First-principles data

r2SCAN meta-GGA predicts that an ordered alloy with molybdenum at a site fraction x = 1/8 on the titanium sublattice of titanium nitride (TiN) [Fm-3m, No. 225] (neutral Ti7MoN8 cell of symmetry Fm-3m, in tension along [100], other stresses relaxed) has a length of the most stretched Ti–N bond at 0% tensile strain of 2.076 Å, a length of the most stretched Ti–N bond at 1% tensile strain of 2.098 Å, a length of the most stretched Ti–N bond at 2.5% tensile strain of 2.132 Å, a length of the most stretched Ti–N bond at 5% tensile strain of 2.189 Å, a length of the most stretched Ti–N bond at 7.5% tensile strain of 2.248 Å and a length of the most stretched Ti–N bond at 10% tensile strain of 2.308 Å.